First-principles data

Task: estimate the SevenNet-l3i5+D3(BJ) (machine-learned potential) result for ZnCdSe<sub>2</sub> (P3m1).
Answer: Debye temperature from elastic constants 182.8 K